| Crystal | Symmetry | Functional | Result |
|---|---|---|---|
| C2SbO3 | C2/m | r²SCAN+D4 | electron effective mass m* 1.57 mₑ |
| LiAgAl2Se4 | I-4 | HSEsol | elastic stiffness constant C33 64.41 GPa; elastic stiffness constant C44 27.70 GPa; Hill-averaged Poisson ratio 0.328; aggregate compressional wave velocity VP 4.223 km s⁻¹; isotropic aggregate VS 2.135 km s⁻¹; Debye temperature derived from elastic moduli 249.6 K |
| Pb2Fe2OS2F2 | I4/mmm | PET-OMat-S (machine-learned potential) | volume 17.3 Å^3/atom |
| PbTiO3 (lead titanate) | No. 11 | MVS | calculated minimum direct energy gap 3.101 eV |